Computed values

formula & symmetry & functional & electron effective mass m* [m0] \\
\hline
Li2Nb2N3F3 & C2 & r²SCAN & 1.55 \\
Mg2SiGeO6 & Cm & revPBE & 0.36 \\
ordered W0.5Mo0.5S0.5Te1.5 & Pmc21 & rev-vdW-DF2 & 0.55 \\
WSeTe & P63mc & r2SCAN+D3(BJ) & 0.47 \\